DFT-PBEsol gives substitutional tantalum on the yttrium site (TaY) in Y2Al3Si2 (space group #12) (site fraction 1/8) a density of states within about 0.4 eV of the Fermi energy of 0.290 states/eV per atom. DFT-PBEsol gives Zr4Te3Se (space group #6) a cell volume per atom of 22.8 Å³ per atom. BEEF-vdW gives Tl2ZnSnSe4 (space group #121) (remark: doubtful: it includes the strain energy of another functional's geometry) an E_form of -0.49 eV atom⁻¹. PET-MAD-S 1.6 (machine-learned potential) gives the Cd5SSe3Te(11-20) surface (space group #160) (film thickness 6.5 Å) a specific surface energy of 0.37 J m⁻². DFT-HSE06 gives MoRh3Al2 (space group #123) a density of states within about 0.4 eV of the Fermi energy of 0.251 states/eV per atom. HISS predicts that the LaPt2SnP(110) surface (space group #129) (film thickness 4.5 Å) has a work function of 4.15 eV. DFT-r2SCAN gives zinc on the boron site in tetragonal NaBTiO4 (space group I-4) (1 in 5) a substitution energy of 5.20 eV. DFT (LDA) gives a sheet of Ag2CdP2S6 (space group C2/c) (1 layer) (remark: doubtful: it includes the strain energy of another functional's geometry) an E_form of -0.32 eV atom⁻¹. PET-OMAD-S (machine-learned potential) predicts that Hf4AlGaS (space group #2) has a bulk modulus K of 120 GPa. DFT-HSE06 gives Co3TlInO8 (space group Cm) a cell volume per atom of 10.6 Å³ per atom. DFT-r2SCAN predicts that the Ir4RhAl5(110) surface (space group #123) (film thickness 4.2 Å) has a density of states within about 0.2 eV of the Fermi energy of 0.637 states/eV per atom. DFT-PBEsol predicts that Cd2Hg2ZnS5 (space group #8) has a cell volume per atom of 23.8 Å³ per atom. DFT-HSE06 gives substitutional bismuth on the tellurium site (BiTe) (next to 1 Cd and 3 Hg) in Cd3HgS2Te2 (space group #160) (site fraction 1/8) a computed energy separation between the highest filled and lowest empty states of 0.000 eV. DFT-r2SCAN gives substitutional manganese on the titanium site (MnTi) in Ti3Zn3N (space group #227) (site fraction 1/12) an a of 11.38 Å, a mean distance between the dopant and its 2 nearest neighbours of 2.064 Å and a per-atom volume change ΔV/V0 of -0.591 %. PBEsol+DMFT gives the Fe7Ir(100) surface (space group #139) (film thickness 4.0 Å) a largest persistent d-electron local moment in the paramagnet of 2.657 μ_B and a largest instantaneous d-shell moment m_inst of 2.846 μ_B. PET-OMat-S (machine-learned potential) gives TiSi (space group #63) a cell volume per atom of 15.0 Å³ per atom. LAK predicts that LaWN2 (space group #12) has a computed band-gap energy of 0.00 eV. DFT-PBEsol predicts that BaCaAu2As2 (space group #164) has a GH of 36.11 GPa, a Hill Young's modulus EH of 91.32 GPa, an elastic stiffness coefficient c11 of 154.4 GPa, an elastic stiffness coefficient c12 of 63.23 GPa, an elastic stiffness coefficient c13 of 30.28 GPa and an elastic stiffness coefficient c33 of 75.61 GPa. optB86b-vdW gives Mn4Pt2CuAg (space group C222) (remark: not the ground state) a magnetic moment of 2.00 μ_B/atom. N12 gives neutral silicon on the platinum site (SiPt) in PtNi2Si3 (space group #160) (24-atom supercell, elemental reference states) (remark: doubtful: it includes the strain energy of another functional's geometry) a formation enthalpy of 0.29 eV. DFT-PBEsol gives La6Sc3Pd2Ir10Sb9 (space group #5) (middle dopant pair) a density of states within about 0.4 eV of the Fermi energy of 0.675 states/eV per atom and a defect–defect interaction energy (negative if attractive) of 0.033 eV. MACE-MPA-0 (machine-learned potential) gives BaGeP2 (space group #122) a cell volume per atom of 26.6 Å³ per atom. BLYP predicts that a neutral hydrogen interstitial defect (H(i)) in Ni4CuIn (space group #216) (24 atoms per supercell) (remark: not the ground state; doubtful) has a density of states within about 0.4 eV of the Fermi energy of 0.932 states/eV per atom. HSE12 gives ScRuPtSn (space group I-4m2) a density of states within about 0.4 eV of the Fermi energy of 0.187 states/eV per atom.